Calculated properties

formula  system  functional  remark  result
chlorine adatom on amorphous SiO2 with a surface OH density of 4.1 per nm²  adsorbate loading of 0.69 per nm²  r2SCAN+rVV10  one small patch, and a learned potential made the glass; the surface is metastable, as it has a lower form  Bader charge on the adsorbate (net, positive for electron loss) -0.18 e; adsorption-induced vacuum level shift 0.09 eV; absolute Hirshfeld spin moment of the adsorbate 0.72 Bohr magnetons
Cu(P(CH3)3) adsorbed on Al-terminated θ-CuAl2(001) precovered with 10.9 Al per nm²  surface cell area 1.46 nm²  rev-vdW-DF2  -  Bader charge on the adsorbate (net) -0.84 e; adsorption-induced work function change -0.59 eV; highest harmonic vibrational frequency of the adsorbate 3021 cm⁻¹
cyclo[CCCH2CH2CCCH2CH2] adsorbed on Ir(211)  -  rev-vdW-DF2  -  Bader charge on the adsorbate (net) -0.58 e; work-function difference between the surface with and without the adsorbate, one adsorbate per 1.09 nm² -0.87 eV; highest harmonic vibrational frequency of the adsorbate 2990 cm⁻¹
HF adsorbed on Mo(110) precovered with 6.2 O per nm²  1.12 nm² cell  rev-vdW-DF2  -  Bader charge on the adsorbate (net) -0.05 e; adsorption-induced work function change 0.03 eV; highest harmonic vibrational frequency of the adsorbate 2345 cm⁻¹
Rh(CH2CHCH2)3 adsorbed on Rh(111) with an O precoverage of 10.2 nm⁻²  surface cell area 1.57 nm²  rev-vdW-DF2  -  Bader charge on the adsorbate (net) 0.62 e; adsorption-induced work function change -2.20 eV; highest harmonic vibrational frequency of the adsorbate 3134 cm⁻¹
CH2CH* on Co/Si-terminated CoSi(100)  -  rev-vdW-DF2  -  Bader charge on the adsorbate (net) -0.84 e; work-function difference between the surface with and without the adsorbate, one adsorbate per 1.17 nm² -0.13 eV; highest harmonic vibrational frequency of the adsorbate 3085 cm⁻¹
Hf(NEtMe)4 adsorbed on Si(100)-(2×1), with one Cl on each dimer atom  intact molecule, surface coverage 0.42 nm^-2  r2SCAN+rVV10  the gap nearly closes, so it's sensitive to the cell and method  Bader charge on the adsorbate (net, positive for electron loss) 0.03 e; adsorption-induced vacuum level shift -0.05 eV
Mo(CO)6 adsorption complex on Si0.5Ge0.5(100)-(2x1) at an hydrogen coverage of one atom per dimer atom  intact molecule, surface coverage 0.82 nm^-2  r2SCAN+rVV10  one random arrangement of the alloy  Bader charge on the adsorbate (net, positive for electron loss) -0.05 e; adsorption-induced vacuum level shift 0.00 eV